Computed values

crystal, case, theory, remark, "solute binding energy relative to a substitutional site in bulk Mo, negative if bound [eV]"
Cl at the Σ3 (111)[1-10] symmetric tilt grain boundary of bcc Mo, "lowest-energy interstitial site, one solute atom per 0.69 nm²", r²SCAN, this method missed its lab check, -1.82